Calculated properties

Calculations on the reaction TiF4(g) + 3 Si2H6(g) → TiSi2(s) + SiF4(g) + 3 H2(g) + 3 SiH4(g) with optB88-vdW//rev-vdW-DF2 (remark: this method missed its lab check, putting depositions too far uphill) yield a ΔE_elec of reaction of -1.46 eV, a ΔG_rxn (200 °C, each gas at 1 bar) of -2.73 eV, a ΔG_rxn (300 °C, each gas at 1 bar) of -2.96 eV and a ΔG_rxn (400 °C, each gas at 1 bar) of -3.20 eV.
With HISS, we obtain for a regular As-As bond near the Al2O3/As-terminated GaAs(001) interface (1.5 Å into the GaAs from interface 2, the lower As-terminated (001) face of GaAs against Al2O3, total charge 0, reaction: As-As + H2O → As-OH + H-As) (remark: one path at one site in one model; the molecule starts bonded to another atom; may include a change elsewhere in the stack; not checked against measurements) an activation energy of the forward reaction of 2.87 eV and a ΔE_rxn of 1.20 eV.
With harmonic transition-state theory on RPBE//rev-vdW-DF2, we obtain for Rh(CH2CHCH2)(CO)2* → Rh(CH2CHCH2)(CO)* + CO* on the (110) face of RhAl, Al/Rh-terminated, with 4.0 Al(CH3) nm⁻² preadsorbed (1.01 nm² cell) (remark: an adsorbed state may be short-lived) a log10 kf(200 °C) in s⁻¹ of 12.3, a log10 kf(300 °C) in s⁻¹ of 12.4 and a log10 kf(400 °C) in s⁻¹ of 12.5.
Calculations on the reaction Pt(CH3)(Cp)* → Pt(Cp)* + CH3* on Pt(111) with r2SCAN+rVV10//rev-vdW-DF2 (remark: the same calculation in rev-vdW-DF2 missed its lab check; an adsorbate's ring lies on the surface, and has nearly left its metal) yield an energy barrier for the surface reaction from the adsorbed initial state of 0.59 eV.
With r²SCAN, we obtain for the vacancy–N complex (Va_Sc–N_O) in C-type Sc2O3 (charge -3, C1 symmetry, local vibrational mode: the only one found about its light atoms, mainly a stretch of Sc-N) (remark: its lab check passed, but had no case like this; the defect has a further local mode, which wasn't calculated; may lie within the host's longitudinal optical band) a harmonic wavenumber shift Δν for ¹⁵N-for-¹⁴N substitution at the defect's nitrogen atom of -5.4 cm⁻¹.
With r2SCAN+rVV10, we obtain for the band of the bend of CH bonded to two C and Ru (mixed with the wag of CH2 bonded to two C; the 2nd highest in wavenumber of 8 such; one mode per cell) at the reacting site after the step Ru(chd)(CO)3 → Ru(chd)(CO)2* + CO (chd = 1,3-cyclohexadiene) on α-cristobalite SiO2(101) slab bearing 4.9 single silanols (≡Si-OH) per square nanometer of surface (1.6 nm² cell) (remark: not checked against measurements; the product may have lower forms) a surface-normal component of the infrared intensity per cell of 1.3 km/mol.
With r2SCAN on HSE06 geometries, we obtain for an Au-for-Al substitution (Au_Al) in α-Al2O3 (charge +1, spin 1/2, about C1 symmetry, nucleus: O with 3 Al at 1.82 to 1.95 Å and 1 Au at 2.10 Å, 2.1 Å from the atom with the most spin) (remark: in a test radical the isotropic part was over 25% off the all-electron value) an a_iso(¹⁷O) of -89.9 MHz and an anisotropic ¹⁷O hyperfine coupling constant b (A∥ = a + 2b) of -36.9 MHz.
Calculations on AlN in the flat-layer P6_3/mmc-type hexagonal structure (planarity imposed), with Zn on 16.7% and Zr on 16.7% of cation sites (clamped to the wurtzite phase's (0001) plane at +1% biaxial strain, one quasi-random Al32Zn8Zr8N48 cell) with r2SCAN+rVV10 yield an average Bader charge per Al atom of 2.52 e, an average Bader charge per Zn atom of 1.11 e, an average Bader charge per Zr atom of 2.29 e and an average Bader charge per N atom of -2.24 e.
With r2SCAN with half a core hole, we obtain for an O atom (neighbours Zn at 1.92 Å (which has 4 O), Ga at 2.06 Å (5 O), In at 2.11 Å (6 O), In at 2.12 Å (6 O)) in amorphous In-Ga-Zn-O (In:Ga:Zn = 3:1:2) (defect-free, quenched sample 7, 1 eV broadening, energy scale calibrated to ZnO's measured peak) (remark: not checked against measurements; a learned potential made the glass) an O K-edge XAS peak cross-section (1st of 2 peaks) of 1.01 Mb and an O K-edge absorption cross section at the 2nd of 2 peaks of 1.08 Mb.
Calculations on a surface Ge atom (bonded to 3 Ge, and to N of the adsorbate; 1.6 Å below the adsorbate-free surface's top heavy atom) beside reacted Hf(NMe2)4 (turned into C8H26HfN4O (with H2O from the slab, on Ge and O)) on Ge(100)-(2×1) slab with one OH at the same end of every dimer in a row and one H at the opposite end (coverage 0.78 per nm²) with r2SCAN on r2SCAN+rVV10 geometries (remark: other products may be lower) yield a net Bader charge of the germanium atom in the ground state of 0.48 e and a Bader charge on Ge in the core-hole state, including the charge of the hole of 0.21 e.
Calculations on diffusion of the pair of substitutional Si and a vacancy on Al sites along the Σ11 (113)[1-10] symmetric tilt grain boundary in L12 Al3Sc with RPBE (remark: not checked against measurements; a lower path may exist) yield a barrier height for diffusive migration along [1-10] of 0.93 eV, a barrier height for diffusive migration along [33-2] of 1.10 eV, a lowest activation energy for migration along the boundary minus that in the bulk of -0.05 eV and a migration barrier in the easiest direction minus the bulk's, plus the segregation energy of -0.17 eV.
With r2SCAN+rVV10, we obtain for the RuAl(110)-supported Co_6 cluster (bare support) (lowest form found, unreacted with the surface) (remark: this method missed its lab check; the program warned about an electronic state; the slab's magnetism may be an artefact; a cluster changed between flat and heaped in this method) an Eb/n relative to isolated adatoms (positive = attractive) of 0.37 eV, an E_detach (one atom to an isolated adatom) of 0.62 eV, an average energy per atom needed to remove all atoms of the cluster from the surface to vacuum as free atoms of 4.38 eV and an energy cost of dividing into two surface-bound clusters with 3 and 3 atoms of 1.36 eV.
With HISS, we obtain for N on O's site in anatase TiO2 (space group I41/amd) (net spin 1 μB at charge +6 and 0 μB at charge +5, in a metastable form at charge +5) (remark: it has rearranged away from the named sites; one charge is never the lowest (negative U); an unsure charge correction; the host also self-traps holes; such values missed their lab check) a vertical emission energy for radiative hole capture at charge state +5 of 0.42 eV and a vertical photoionization energy for hole emission from charge state +6 of 4.30 eV.
Calculations on an O atom (bonded to 2 In and 2 Zn; 2.52 Å from the defect) at an O vacancy (charge +2; the missing O was bonded to 2 In and 2 Zn; nearest metals In at 2.2 Å, Zn at 2.2 Å, In at 2.3 Å, Zn at 2.8 Å and Zn at 3.4 Å) in amorphous InZnO_x (In/Zn = 1/2) with r²SCAN (remark: such values missed their lab check; a learned potential made the glass) yield a nuclear quadrupole coupling constant C_Q of ¹⁷O of -2.50 MHz and a quadrupole asymmetry parameter η of 0.16.
Calculations on an O atom (bonded to 1 In and 2 Ga at 1.86 to 2.10 Å) in amorphous InGaO_x (In/Ga = 1/1) (defect-free, quenched sample 7) with LAK on r2SCAN geometries (remark: such values missed their lab check; a learned potential made the glass) yield a nuclear quadrupole coupling constant C_Q of ¹⁷O of 4.63 MHz.
With r²SCAN, we obtain for In_Si at the Si core of the basal-plane 90° Shockley partial dislocation in hexagonal SiC (space group P63mc, hexagonal) (4H polytype, Burgers vector 1/3⟨1-100⟩, line along ⟨11-20⟩, glide plane (0001), core structure: glide set, with the single-period reconstruction, one defect per 12.3 Å of line) (remark: this method missed its lab check in Si; the clean core has a lower form, which was corrected for) a dislocation binding energy for a Fermi level 0.51 eV above the valence band maximum, positive if attractive of 1.69 eV and a dislocation binding energy for a Fermi level 2.07 eV above the valence band maximum, positive if attractive of 1.04 eV.
Calculations on a C atom (bonded to N and 3 C; C-N 1.48 Å, C-C 1.54 to 1.57 Å) of intact adsorbed W(NtBu)2(NMe2)2 on bare β-Si3N4(0001) (coverage 0.67 per nm²) with PBEsol ΔSCF on r2SCAN+rVV10 geometries (remark: its lab check passed, but had no case like this; the surface is metastable, as it has a lower form; partly dissociated, with a bond stretched by over 18%) yield a C 1s binding energy (referenced to the vacuum level of the adsorbate-free surface, calibrated to one measured line) of 292.54 eV.
With transition-state theory on r2SCAN+rVV10, we obtain for an individual Al atom on the (100) surface of Ag (remark: this method missed its lab check on barriers) an adatom hop rate per path along the easy diffusion direction at 25 °C of 810 s⁻¹, an adatom hop rate per path along the easy diffusion direction at 100 °C of 78000 s⁻¹, an adatom hop rate per path along the easy diffusion direction at 250 °C of 1.4e+07 s⁻¹ and an adatom hop rate per path along the easy diffusion direction at 400 °C of 2.6e+08 s⁻¹.
With r2SCAN+rVV10 on rescaled r2SCAN geometries, we obtain for F trapped at a vacancy of Al in Ta2AlC (space group P63/mmc) (F next to 2 Al and 2 Ta) (remark: not checked against measurements) a binding energy of interstitial fluorine to the vacancy excluding ZPE (positive for attraction) of 1.16 eV and a trapping energy of interstitial fluorine at the vacancy (positive if trapping is favourable, including r2SCAN zero-point energy) of 1.15 eV.
Calculations on a w-Al0.67Sc0.33N(0001) capacitor (Pt(111) electrodes, shorted, V = 0) (8 cation planes thick, ordered alloy with zigzag chains of the rarer cation, fcc Pt strained to fit the film, abrupt single-domain model, with Mo in place of the metal of the electrode's first plane at its top interface, at the bottom electrode) with spin-polarized r2SCAN+rVV10 on geometries relaxed without spin (remark: the same calculation in r2SCAN+rVV10 missed its lab check; an electrode reconstructed; includes any change in the interface's bonding) yield an electron barrier change ΔΦn upon polarization switching (away from the electrode minus toward it) of -0.47 eV.
With DD-PBE0 on HSE06 geometries, we obtain for Fe on Ga's site next to Sc on Ga's site in wurtzite GaN (space group P63mc) (charge 0, spin 5/2, about C1 symmetry, nucleus: Ga with 4 N at 1.94 to 1.95 Å, 3.21 Å from the atom with the most spin) a spin density integrated over the atom's Voronoi cell of 0.010 electrons.
With HISS, we obtain for C on As's site next to a vacancy of As in zinc-blende GaAs (space group F-43m) (net spin 0 μB at charge +2 and 1 μB at charge +1) (remark: one charge is never the lowest (negative U); such values missed their lab check) a photoluminescence linewidth at 0 K for recombination of a conduction-band electron with the defect in charge state +2 of 0.11 eV.
With r2SCAN+rVV10, we obtain for an N atom (bonded to 2 C and Al; accepting an H bond from O) of intact adsorbed Al(NMe2)3 on Si(100)-(2×1), with one OH and one H on each dimer, and every OH on the same side of the row (coverage 0.85 per nm²) (remark: the surface is metastable, as it has a lower form; at best metastable, as a reacted form is lower) a smallest bonded N–C distance of 1.46 Å, a max. N-C bond distance of 1.47 Å, a N-Al bond distance of 1.86 Å, a hydrogen-bond distance to the H of the donor O–H group of 1.56 Å and a vertical position with respect to the top non-H surface atom prior to adsorption of 1.5 Å.
With r²SCAN, we obtain for an O atom (bonded to 2 In and 1 Zn; to 2 In and 2 Zn without the defect; 2.97 Å from the defect) at an O vacancy holding two H (charge 0; as two H on metals; the missing O was bonded to 2 In and 2 Zn; nearest metals Zn at 2.0 Å, In at 2.1 Å, Zn at 2.5 Å, In at 2.7 Å and In at 3.4 Å) in amorphous InZnO_x (In/Zn = 1/1) (remark: such values missed their lab check; a learned potential made the glass; the structure isn't a minimum in HSE06) a nuclear quadrupole coupling constant C_Q of ¹⁷O of -3.98 MHz and a quadrupole asymmetry parameter η of 0.44.
With r2SCAN + one-dimensional multiphonon theory with HSE06 coupling, we obtain for Cl on C's site in C (space group Fd-3m) (net spin 2 μB at charge +1 and 3 μB at charge 0) (remark: the spin is unsure; the carrier changes its orbital on the way; from an extrapolated curve; other routes probably dominate; such values missed their lab check badly, and real capture can be far faster) an electron capture cross section by direct multiphonon emission at 300 K for the defect in charge state +1 of 4.1e-20 cm² and a direct non-radiative multiphonon capture cross-section for holes at 300 K, defect initially in charge state 0 of 6.7e-21 cm².
With r2SCAN with a full core hole, we obtain for an O atom (neighbours Ga at 1.94 Å (which has 4 O), In at 2.17 Å (5 O), In at 2.18 Å (6 O), In at 2.24 Å (6 O)) in amorphous InGaO_x (In/Ga = 2/1) (defect-free, quenched sample 5, rearranged to a lower form, 1 eV broadening, energy scale calibrated to ZnO's measured peak) (remark: such values missed their lab check; a learned potential made the glass) an O K-edge absorption onset at a cross section of 0.25 Mb of 532.27 eV, a centroid energy of the O K-edge absorption spectrum between 528 and 548 eV of 538.54 eV, an energy position of peak 1 of 2 in the O K-edge X-ray absorption near-edge structure of 533.7 eV and a position of the 2nd of 2 oxygen K-edge absorption peaks of 539.7 eV.
Calculations on the aqueous conversion of [Zr(C3H2O4)2(OH)(H2O)2]⁻ (pentagonal bipyramidal, singlet, ligand bound by 4 carboxyl O) to [Zr(C3H2O4)(C3H3O4)(OH)2]⁻ (octahedral, singlet, ligand bound by 4 carboxyl O, protonated at carboxyl O) (balanced by liquid water; ligand, in any protonation state: malonate) with ωB97M-V/SMD//B3LYP-D4 with no outer waters (remark: not checked against measurements) yield a ΔG° at 25 °C of 18.4 kJ mol⁻¹.
Calculations on the band of the Si-O stretch of OH bonded to Si (mixed with the bend of OH bonded to Si; motion of the slab's own bonds; the higher in wavenumber of 2 such; 2 modes per cell) at the reacting site before the step O-H* + MoO2Cl2 → O-MoO2Cl* + HCl on Si0.5Ge0.5(100), with OH on each dimer's Si and H on its Ge, on alternate sides of the row (1.2 nm² cell) with r2SCAN+rVV10 (remark: one random arrangement of the alloy) yield a ν̃_harm of the band's lowest-wavenumber component of 883 cm⁻¹ and a harmonic vibrational frequency of the band's highest mode of 888 cm⁻¹.
With r2SCAN-D4//ωB97X-D3(BJ), we obtain for gaseous CoEt(CO)4 (name: tetracarbonyl(ethyl)cobalt) (remark: not checked against measurements) an anion vertical detachment energy (after anion rearrangement) of 2.37 eV.
Calculations on a single Mg adatom on 1L-MoSe2 with r2SCAN+rVV10 (remark: this method missed its lab check on barriers) yield an adatom migration barrier for hopping in the most favorable direction of 0.092 eV.
With RPBE on r2SCAN geometries, we obtain for dissolved Ir in ZrN (space group Fm-3m) (rich limits set by the pure elements or spontaneous vacancies, ignoring other compounds) (remark: the same calculation in r2SCAN missed its lab check) a Zr-rich equilibrium activation enthalpy of diffusion via V_Zr, with its most stable site as the zero of energy of 6.16 eV, an equilibrium activation energy Q for diffusion via N vacancies in the Zr-rich limit, measured from its lowest-energy site of 3.07 eV, an equilibrium activation energy Q for diffusion via Zr vacancies in the N-rich limit, measured from its lowest-energy site of 2.29 eV and a N-rich equilibrium activation enthalpy of diffusion via V_N, with its most stable site as the zero of energy of 7.08 eV.
Calculations on the TiI* to Ti* + I* step over Al-terminated Al3Ti(110) pre-covered by C at 10.7 per nm² (1.4 nm² cell) with rev-vdW-DF2 (remark: this method missed its lab check on clean surfaces' barriers; the layer has a lower arrangement that the search missed; the surface itself rearranges; may include a further rebuilding of the surface) yield a TS energy shift, covered minus clean surface, gas-referenced of -2.84 eV.